DFT results

We ran r²SCAN on Ga (gallium) in No. 64 and found that its modulus of rigidity is 42 GPa and its Young's modulus E is 104 GPa. Measurements on Ga (Cmce) find a shear modulus of 37.5 GPa (pseudotetragonal, 273 K) and a Young's modulus of 92.6 GPa (pseudotetragonal, 273 K).
We ran r²SCAN on Ba₃YB₉O₁₈ in No. 176 and found that its modulus of rigidity is 31 GPa and its Young's modulus E is 78 GPa.
We ran r²SCAN on PrRh₂Zn₄ in No. 136 and found that its modulus of rigidity is 27 GPa and its Young's modulus E is 75 GPa.
When RhIr₂ in No. 71 is calculated with r²SCAN, the modulus of rigidity is 215 GPa and the Young's modulus E is 535 GPa.
We ran r²SCAN on La₂GdO₃ in No. 164 and found that its modulus of rigidity is 71 GPa and its Young's modulus E is 182 GPa.
We ran r2SCAN+U on La15Cu16SnO48 in P1 and found that its modulus of rigidity is 76 GPa and its Young's modulus E is 198 GPa.
We ran r2SCAN+rVV10 on Cd₇ZnTe₈ in No. 216 and found that its modulus of rigidity is 15 GPa and its Young's modulus E is 39 GPa.
When MgZn₄O₅ in No. 156 is calculated with r²SCAN, the modulus of rigidity is 44 GPa and the Young's modulus E is 119 GPa.
When Sc3PdAl3Ge2 in P-62m is calculated with r²SCAN, the modulus of rigidity is 71 GPa and the Young's modulus E is 174 GPa.
We ran GGA-PBEsol on DyCu₂Ge₂ in No. 139 and found that its modulus of rigidity is 61 GPa and its Young's modulus E is 156 GPa.
When YRh₂Ge₂ in No. 139 is calculated with GGA-PBEsol, the modulus of rigidity is 71 GPa and the Young's modulus E is 184 GPa.
When NaFe₃O₅ in No. 63 is calculated with r2SCAN+U, the modulus of rigidity is 71 GPa and the Young's modulus E is 182 GPa.
We ran r2SCAN+rVV10 on In31NbTe16Se32 in Cm and found that its modulus of rigidity is 11 GPa and its Young's modulus E is 28 GPa.
We ran r2SCAN+U on KBaFeO3 in Cmce and found that its modulus of rigidity is 23 GPa and its Young's modulus E is 62 GPa.
We ran r²SCAN on Tm₂Si₂O₇ (thulium disilicate) in No. 12 and found that its modulus of rigidity is 70 GPa and its Young's modulus E is 183 GPa.
We ran r2SCAN+rVV10 on PaHfTc₂ in No. 225 and found that its modulus of rigidity is 51 GPa and its Young's modulus E is 141 GPa.